{"compound": "monoclinic C2H8N2", "space_group": "P21/c, monoclinic", "system": "P = 2 GPa", "method": "r2SCAN+D4", "computed smallest direct gap [eV]": 5.037}
{"compound": "cubic Pb2Ir", "space_group": "Fm-3m, cubic", "method": "PET-MAD-S 1.6 (machine-learned potential)", "lowest optical phonon at the zone centre (negative if imaginary) [cm⁻¹]": 103.6}
{"compound": "W3Cu2Al4", "space_group": "C2/m", "method": "EAM (force field)", "volume [Å³ per atom]": 16.3}
{"compound": "Rb2MgHgF6", "space_group": "Fm-3m", "method": "GGA-PBEsol", "bulk modulus [GPa]": 64}
{"compound": "trigonal Nb4Sr2Ba3O15", "space_group": "P3m1, trigonal", "method": "LDA", "remark": "doubtful: it includes the strain energy of another functional's geometry", "formation energy [eV per atom]": -3.31}
{"compound": "orthorhombic PdZr2Si2", "space_group": "Immm, orthorhombic", "system": "+1% [010] uniaxial strain", "method": "r²SCAN", "density of states within about 0.2 eV of the Fermi level [states/eV per atom]": 0.566, "energy relative to the unstrained cell [meV/atom]": 1.087, "uniaxial stress, positive in tension [GPa]": 2.074}
{"compound": "TiSnPtTe6", "space_group": "Cm", "method": "r2SCAN+rVV10", "lattice constant a [Å]": 15.11, "lattice constant b [Å]": 3.997, "lattice constant c [Å]": 9.093, "density [g/cm³]": 7.101, "mean distance to the nearest neighbour [Å]": 2.754, "β of the conventional cell [°]": 106.3}
{"compound": "orthorhombic HgCdS2", "space_group": "Pna21, orthorhombic", "system": "(001) biaxial strain, ε∥ = +1.5%, ε⊥ = 0", "method": "GGA-PBEsol", "remark": "doubtful: the gap is so narrow that the bands may be inverted", "mean electron effective mass [electron masses]": 0.04}
{"compound": "TiGaBr6", "space_group": "R-3", "method": "r²SCAN", "formation energy [eV per atom]": -1.18}
{"compound": "tetragonal Ni2Pt2Co3Mn", "space_group": "P-4m2, tetragonal", "method": "r²SCAN", "lowest optical phonon at the zone centre (negative if imaginary) [cm⁻¹]": 96.12}
{"compound": "tetragonal GaAg2O4", "space_group": "I41/a, tetragonal", "method": "r²SCAN", "remark": "doubtful: the average over energy may be far from the value at the Fermi level itself, and can even change the other way", "density of states within about 0.4 eV of the Fermi level [states/eV per atom]": 0.497}
{"compound": "monoclinic AlGa2InSb4", "space_group": "C2, monoclinic", "method": "GGA-PBEsol", "median energy of the optical transitions [eV]": 2.901}